First-principles data

Calculations on trigonal indium gallium arsenide In₂GaAs₃ (#156) with DFT-r2SCAN yield a net magnetization of 0.00 μ_B/atom.
Calculations on K2CuNbO3Te (P4/nmm) with DFT-r2SCAN yield a net magnetization of 0.00 μ_B/atom.
With DFT-r2SCAN, we obtain for the (010) surface of Nd2GaAlO6 (P21/c) (against: GaN) (remark: about 0.5 eV less on a face of like energy; 4f levels left out) a depth of the valence band maximum below the vacuum level in semilocal DFT of 6.93 eV and an electron affinity (semilocal DFT) of 1.72 eV.
Calculations on hexagonal zirconium vanadium carbide ZrVC₂ (#194) with DFT-r2SCAN yield a mass per unit volume of 6.34 g/cm^3, a decomposition energy (negative if stable) of 172 meV atom⁻¹, an atomisation energy per atom of 7.03 eV atom⁻¹ and a DOS at E_F of 0.33 per eV per atom.
With DFT-r2SCAN, we obtain for tetragonal cobalt chromium nitride CoCr₃N₄ (#123) an average volume per atom of 8.7 Å³/atom.
With DFT-HSE06, we obtain for SrMgBe4N4 (P4cc) a net magnetization of 0.00 μ_B/atom.
Calculations on tetragonal magnesium thorium oxide Mg₇Th₂O₁₁ (#129) with r2SCAN+U yield a G of 105 GPa and an elastic modulus (E) of 261 GPa.
With r2SCAN+rVV10, without spin-orbit coupling, averaged at 300 K, over all directions, we obtain for orthorhombic AgC₄N₃ (#46) a direction-averaged hole mass of 2.31 m₀.
Calculations on tetragonal manganese silicide MnSi₂ (#139) (wavelength: 633, thickness: 10) with r2SCAN, from the optical spectrum yield a plasma frequency of the conduction electrons of 2.95 eV.
With DFT-r2SCAN, we obtain for orthorhombic molybdenum osmium iridium nitride Mo₆Os₇Ir₂N₃ (#25) a computed bandgap of 0.00 eV.
With DFT-HSE06, we obtain for tetragonal Hf₂N₂Te (#137) (carriers: holes) a HSE06 hole effective mass along the lightest direction of 0.35 m₀, a largest principal hole effective mass (HSE06) of 5.78 m₀, an assured DOS mass m_d* for holes from HSE06 of 0.52 m₀, a valence band complexity factor N_v*K* from HSE06 of 7.5, an assured valence-band Fermi surface complexity factor N_v*K* from HSE06 of 1.3 and a minimum vertical separation between the two highest valence bands near the VBM (HSE06) of 0.00 eV.
Calculations on the (0 0 1) surface of orthorhombic intermetallic RbLi₂Bi (#59) with r2SCAN+rVV10 yield a VBM depth below vacuum of 2.04 eV.
Calculations on the (213̄1) surface of rhombohedral magnesium tungsten oxide MgW₆O₁₂ (#148) with DFT-r2SCAN yield a surface energy γ of 1.58 J m⁻².
With DFT-r2SCAN, we obtain for orthorhombic titanium copper zinc silicide Ti₂CuZnSi₂ (#31) a mass per unit volume of 5.55 g/cm^3, an atomisation energy per atom of 4.51 eV atom⁻¹ and a DOS at E_F of 0.458 per eV per atom.
Calculations on the (1 0 1) surface of monoclinic Cs₈(SH)₄(SeH)₃F (#6) with r2SCAN+rVV10 yield a surface energy γ of 0.23 J m⁻².
With DFT-r2SCAN, we obtain for cubic intermetallic MoCoGa (#216) a G of 98 GPa and an elastic modulus (E) of 253 GPa.
With r2SCAN+rVV10, we obtain for orthorhombic beryllium gold oxide BeAu₂O₄ (#70) a mass per unit volume of 9.93 g/cm^3, a decomposition energy (negative if stable) of 187 meV atom⁻¹ and an atomisation energy per atom of 4.08 eV atom⁻¹.
With DFT-r2SCAN, we obtain for rhombohedral YAl(BO₃)₂ (#148) a mass per unit volume of 3.98 g/cm^3, a decomposition energy (negative if stable) of 17 meV atom⁻¹ and an atomisation energy per atom of 6.88 eV atom⁻¹.
Calculations on Ca4Cu3Ga (Pm) with DFT-r2SCAN yield a formation energy of -0.20 eV atom⁻¹.
With r2SCAN+rVV10, we obtain for trigonal AlGeTe (#156) a G of 24 GPa and an elastic modulus (E) of 60 GPa.
With r2SCAN+rVV10, we obtain for the (4 1 1) surface of cubic ordered TlBr₀.₂₅Cl₀.₇₅ (#229) a surface energy γ of 0.35 J m⁻².
Calculations on the (001) surface of CuGaPb2 (I4/mcm) with DFT-r2SCAN yield a surface energy γ of 0.25 J m⁻².
Calculations on triclinic sodium molybdenum selenide Na₂Mo₃Se₄ (#2) with DFT-r2SCAN yield a G of 26 GPa and an elastic modulus (E) of 65 GPa.
With r2SCAN+U, we obtain for the (1 1 0) surface of tetragonal cobalt titanium tantalum oxide CoTiTaO₆ (#102) (NSP calculation) a VBM depth below vacuum of 7.45 eV.
With DFT-r2SCAN, we obtain for rhombohedral LiMgB₃C₃ (#167) a formation energy of -0.27 eV atom⁻¹.
Calculations on tetragonal tantalum sulfide Ta₄S (#129) with r2SCAN+rVV10 yield a formation energy of -0.43 eV atom⁻¹.
Calculations on Cs3WAsSe3 (Pnma) with DFT-r2SCAN yield a computed bandgap of 1.69 eV.
With DFT-r2SCAN, we obtain for helium in an interstitial position in monoclinic Mg₄Ta₆GeC₈ (#10) an E_b of one added He atom of -0.46 eV, a volume change on inserting one He atom of 2.9 Å³ and a net spin moment change of the simulation cell after inserting one helium atom of 0.00 μB.
With DFT-r2SCAN, we obtain for the (022̄1) surface of trigonal intermetallic PdPtIn₂ (#164) a work function of 4.16 eV.
With DFT-r2SCAN, we obtain for cubic platinum tin antimonide PtSnSb (#198) a net magnetization of 0.00 μ_B/atom.
With DFT-r2SCAN, we obtain for orthorhombic yttrium scandium sulfide YScS₃ (#70) a mass per unit volume of 3.26 g/cm^3, a decomposition energy (negative if stable) of 49 meV atom⁻¹ and an atomisation energy per atom of 5.65 eV atom⁻¹. When YScS3 (orthorhombic, Pna21) is measured, the density is 3.63 g/cm³ (single crystal, X-ray density).
Calculations on orthorhombic cesium magnesium cadmium telluride Cs₂MgCd₂Te₄ (#72) with DFT-HSE06 yield a computed bandgap of 2.79 eV.